First-principles data

| Compound | Case | Theory | Remark | Result |
|---|---|---|---|---|
| scission of surface-bound CCHCHCCHC into surface-bound CHCCHCHC and a carbon adatom on Ir(111) | - | rev-vdW-DF2 | this method missed its lab check | intrinsic activation energy of the surface step, from the adsorbed reactant 1.29 eV |
| elementary step MoO<sub>2</sub>Cl<sub>2</sub>* → MoOCl<sub>2</sub>* + O* on Si-terminated MoSi<sub>2</sub>(112) (tetragonal phase) at an initial O* coverage of 7.3 nm⁻² | surface cell area 1.24 nm² | r2SCAN+rVV10//rev-vdW-DF2 | the same calculation in rev-vdW-DF2 missed its lab check on clean surfaces' barriers; the surface itself rearranges; an adsorbed state may be short-lived; it may split as it lands; the layer has a lower arrangement that the search missed; may include a further rebuilding of the surface; only an estimate, as no saddle converged | intrinsic activation energy of the surface step, from the adsorbed reactant 0.33 eV |
| surface decomposition of Ru(OH)* to Ru* + OH* over Ru(10-11) | - | optB88-vdW//rev-vdW-DF2 | the same calculation in rev-vdW-DF2 missed its lab check | intrinsic activation energy of the surface step, from the adsorbed reactant 0.76 eV |
| reaction Cu(P(CH3)3)(acac)* → Cu(CH3C(O)CHC(CH2)O)(P(CH3)3)* + H* on Al-terminated θ-CuAl2(001) | acac: acetylacetonate | optB88-vdW//rev-vdW-DF2 | the same calculation in rev-vdW-DF2 missed its lab check; a bond is so stretched that an adsorbate may be little more than its pieces; a reactant or product has no intact minimum | intrinsic activation energy of the surface step, from the adsorbed reactant 1.79 eV |
| reaction C2* → 2 C* on Si-terminated TiSi(210) (axes b < c < a) | - | RPBE//rev-vdW-DF2 | the surface itself rearranges; only an estimate, as no saddle converged | intrinsic activation energy of the surface step, from the adsorbed reactant 1.62 eV |
| reaction Al(N(CH3)2)3* → Al(N(CH3)2)2* + N(CH3)2* on Al-terminated γ-TiAl(110) | - | rev-vdW-DF2 | this method missed its lab check | intrinsic activation energy of the surface step, from the adsorbed reactant 0.60 eV; E<sub>TS</sub> relative to the gas-phase reactant -2.11 eV |
| elementary step CH<sub>4</sub>* → CH<sub>3</sub>* + H* on C-covered Mo(321) with 5.4 preadsorbed C atoms per nm² | surface cell area 1.11 nm² | optB88-vdW//rev-vdW-DF2 | the same calculation in rev-vdW-DF2 missed its lab check on clean surfaces' barriers; the surface itself rearranges; the layer rearranges into a lower form than its reference; the layer has a lower arrangement that the search missed; counts from the reactant's rearranged layer | intrinsic activation energy of the surface step, from the adsorbed reactant 0.45 eV; reverse activation barrier from the separately adsorbed products 1.58 eV |
| decomposition OSiO* → SiO* + O* over Ni-terminated δ-Ni<sub>2</sub>Si(100), indexed with b < a < c | - | RPBE//rev-vdW-DF2 | - | intrinsic activation energy of the surface step, from the adsorbed reactant 0.79 eV |
| the reaction Al(C2H5)Cl* → Al(C2H5)* + Cl* on Al-terminated Al3Ti(110) | - | r2SCAN+rVV10//rev-vdW-DF2 | the same calculation in rev-vdW-DF2 missed its lab check; the top lies below the separated reactants or products | intrinsic activation energy of the surface step, from the adsorbed reactant 0.26 eV |
| PH(a) → H(a) + P(a) dissociation step on the Al/Rh-terminated RhAl(110) facet | - | r2SCAN+rVV10//rev-vdW-DF2 | the same calculation in rev-vdW-DF2 missed its lab check | intrinsic activation energy of the surface step, from the adsorbed reactant 0.27 eV |
| the reaction SiH3SiH2SiH2* → SiH2SiH2* + SiH3* on Si-terminated PtSi(011) (axes b < a < c) | - | rev-vdW-DF2 | this method missed its lab check | intrinsic activation energy of the surface step, from the adsorbed reactant 0.52 eV |
| bond-breaking step that turns adsorbed CH<sub>3</sub>CH<sub>2</sub>CH<sub>2</sub>CH<sub>2</sub> into adsorbed CH<sub>3</sub>CH<sub>2</sub>CH<sub>2</sub>CH plus hydrogen adatom on N/Ti-terminated TiN(100) | - | rev-vdW-DF2 | this method missed its lab check | intrinsic activation energy of the surface step, from the adsorbed reactant 1.90 eV |